{"formula": "trigonal Ga3AlIn2N6", "sg": "No. 157", "xc": "PBEsol", "incompressibility [GPa]": 170}
{"formula": "HfGeO4", "sg": "Cmmm", "case": "(100) surface, 6.5 Å film", "xc": "LDA", "electron affinity χ [eV]": 6.6}
{"formula": "V2Si3C5", "sg": "P3m1", "case": "neutral C-on-Si antisite (site 3 of 3), 40-atom cell, from the pure elements", "xc": "PBE", "formation energy E_f [eV]": 3.8}
{"formula": "NiO", "sg": "Fm-3m", "case": "(001) surface, 4.1 Å film", "experiment": "NiO (Fm-3m): electron affinity = 1.8 eV", "xc": "r2SCAN", "remark": "not the ground state", "electron affinity χ [eV]": 3.6}
{"formula": "Sr2HfZrO6", "sg": "I4/m", "xc": "MACE-MPA-0+D3(BJ) (machine-learned potential)", "remark": "without LO-TO splitting", "highest optical phonon frequency at Γ [1/cm]": 793}
{"formula": "monoclinic Pt3Au2Cu", "sg": "No. 12", "xc": "PBE", "min. internuclear distance [Å]": 2.717}
{"formula": "TaNbP2O10", "sg": "P4mm", "xc": "PBE", "me* [m₀]": 1.63}
{"formula": "orthorhombic Rb2S3 (rubidium trisulfide)", "sg": "No. 36", "case": "(100) surface, 7.6 Å film", "xc": "PBE+D3(BJ)", "electron affinity χ [eV]": 2.2}
{"formula": "Sn2PtS4Se2", "sg": "P-3m1", "case": "neutral Pt vacancy, 36-atom cell, from the pure elements", "xc": "r2SCAN", "remark": "doubtful: it includes the strain energy of another functional's geometry", "formation energy E_f [eV]": 4.0}
{"formula": "(110) zinc blende gallium antimonide surface", "sg": "No. 216", "case": "4.3 Å film", "xc": "PBEsol", "surface energy per unit area [J/m²]": 0.5}
{"formula": "trigonal VZrCN", "sg": "No. 156", "case": "P_{N} defect, 11.1% P", "xc": "PBE", "a-axis length [Å]": 3.044, "unit cell dimension c [Å]": 5.605, "mean dopant–neighbour distance over the 7 closest atoms [Å]": 2.399, "relative change in volume per atom [%]": 3.002}
{"formula": "TiOCl", "sg": "Pmmn", "case": "sheet, 2 layers", "xc": "PBE+D3(BJ)", "⟨dNN⟩ [Å]": 2.133, "z_max − z_min of the atomic positions [Å]": 12.55, "mean interlayer spacing ⟨d⟩ [Å]": 7.539}
{"formula": "(110) cubic RuFe surface", "sg": "No. 221", "case": "10.5 Å film", "xc": "PBEsol", "net magnetization [μB per atom]": 1.5}
{"formula": "B2 WMo", "sg": "Pm-3m", "xc": "rev-vdW-DF2", "volume [A^3/atom]": 16}
{"formula": "B2 LuAu", "case": "Zr_{Lu} defect, 12.5% Zr", "xc": "PBE", "density of states within about 0.4 eV of the Fermi energy [states/eV per atom]": 0.698}
{"formula": "(110) B2 RuTi surface", "sg": "No. 221", "case": "8.6 Å film", "xc": "BLYP", "density of states within about 0.2 eV of the Fermi energy [states/eV per atom]": 0.773}
{"formula": "rock salt yttrium mononitride", "sg": "No. 225", "xc": "LDA", "remark": "doubtful", "polycrystalline P-wave velocity [km s⁻¹]": 7.657, "transverse elastic wave velocity in the polycrystal [km s⁻¹]": 4.655, "Debye temperature derived from elastic moduli [K]": 635.1}
{"formula": "SiGe", "sg": "Pmma", "case": "(100) surface, 4.0 Å film, hydrogen-capped", "xc": "PBE", "γ (relative to bulk and molecular H2) [J/m²]": 0.221}
{"formula": "trigonal Hf4Al2CN", "sg": "No. 164", "case": "Va_{Hf}^{×} defect (next to 3 N), 32-atom cell, from the pure elements", "xc": "PBEsol", "formation energy E_f [eV]": 3.6}
{"formula": "(11-20) rhombohedral Hf2Zr2C3N surface", "sg": "No. 166", "case": "6.5 Å film", "xc": "PBEsol", "⟨dNN⟩ [Å]": 2.136, "film thickness measured between the outermost atomic centers [Å]": 4.738, "min. internuclear distance [Å]": 2.100}
{"formula": "monoclinic YScTa2O8", "sg": "No. 3", "xc": "LDA", "a-axis length [Å]": 4.964, "cell length b [Å]": 5.481, "unit cell dimension c [Å]": 5.129}
{"formula": "ZrTiGe2Si2", "sg": "C2", "xc": "PBEsol", "density of states within about 0.4 eV of the Fermi energy [states/eV per atom]": 0.341}
{"formula": "Li2TaNbO6", "sg": "R3", "case": "Pb substituting for Li (site 1 of 2), 1 in 8", "xc": "SevenNet-0 (machine-learned potential)", "substitutional energy [eV]": 3.4}
{"formula": "(0001) hexagonal InAl3 surface", "sg": "No. 194", "case": "12.8 Å film", "xc": "r2SCAN", "density of states within about 0.2 eV of the Fermi energy [states/eV per atom]": 0.410}
{"formula": "monoclinic AgAl6", "sg": "No. 12", "case": "Va_{Al}^{×} defect (next to 3 Ag and 9 Al), 28-atom cell, Al-rich", "xc": "AM05", "remark": "doubtful: it includes the strain energy of another functional's geometry", "formation energy E_f [eV]": 0.8}
{"formula": "wolframite-type scandium tantalate", "sg": "No. 13", "xc": "PBEsol", "average distance between Sc and its 8 nearest neighbours [Å]": 2.385}
{"formula": "(11-20) wurtzite aluminum antimonide surface", "case": "13.0 Å film", "experiment": "AlSb (zincblende, F-43m): electron affinity = 3.65 eV", "xc": "PBEsol+D3(BJ)", "electron affinity χ [eV]": 4.0}
{"formula": "PdSeS", "sg": "Pca21", "case": "neutral Pd vacancy, 24-atom cell, from the pure elements", "xc": "rev-vdW-DF2", "formation energy E_f [eV]": 1.5}
{"formula": "rock-salt PbSe", "sg": "Fm-3m", "case": "(001) surface, 15.3 Å film", "experiment": "PbSe (Fm-3m): electron affinity = 4.2 eV", "xc": "PBE", "electron affinity χ [eV]": 3.8}
{"formula": "monoclinic Cu2InScO4", "sg": "No. 10", "case": "Cd_{In} defect, 1 in 4", "xc": "MACE-MPA-0 (machine-learned potential)", "substitutional energy [eV]": 1.2}
{"formula": "triclinic Si3GeC2O2S2", "sg": "No. 1", "xc": "LAK", "remark": "doubtful", "me* [m₀]": 0.55}
{"formula": "AuBi2", "sg": "Fm-3m", "case": "(111) surface, 4.1 Å film", "xc": "PBEsol", "density of states within about 0.2 eV of the Fermi energy [states/eV per atom]": 0.632}